Computed values

We ran r2SCAN on Mo on the Al sublattice at the Σ5 (210)[001] symmetric tilt GB of Cu3Au-type Al₃Sc (Al-site substitution at the loosest site, GB area per solute 1.12 nm²) (remark: not checked against measurements) and found that its segregation energy from a substitutional site in bulk Al3Sc (negative if bound) is -0.55 eV.
We ran r2SCAN on substitutional Cl on Al sites at the Al₃Sc(111)/O-terminated α-quartz SiO₂(0001) coincidence interface (solute on the most open Al site, one per 0.87 nm², 3:4 cell match, 30° rotation, SiO₂ strain 1.7% and 1.7%) (remark: not checked against measurements; an idealized interface, with no sites tried inside the SiO2; the partner has distorted; a lower structure may exist; the solute relaxes over 1 Å off that site) and found that its segregation energy from a substitutional site in bulk Al3Sc (negative if bound) is -3.14 eV.